{"compound": "V_O with added S near the a-Al₂O₃/a-InGa₃Zn₂O₈ interface", "system": "0.3 angstroms inside the InGa₃Zn₂O₈ (amorphous) from interface 1", "method": "HISS", "remark": "one site in one model; a metastable level in HSE06; the passivant doesn't stay bonded at the defect; includes a wider rearrangement of the stack; an unsure charge correction; its depth differs with its charge; the same calculation in HSE06 missed its lab check", "(+5/+4) charge transition level above the VBM of amorphous InGa₃Zn₂O₈ [eV]": 1.74}
{"compound": "N-on-O substitutional defect near the amorphous HfO₂/amorphous InGa₃Zn₂O₈ heterointerface", "system": "a-InGa₃Zn₂O₈ side, 6.4 Å from interface 1, local coordination 2 Ga + 1 In", "method": "HISS", "remark": "one site in one model; the same calculation in HSE06 missed its lab check", "(+1/0) charge transition level above the VBM of amorphous InGa₃Zn₂O₈ [eV]": 2.01, "(0/-1) charge transition level above the VBM of amorphous InGa₃Zn₂O₈ [eV]": 2.32}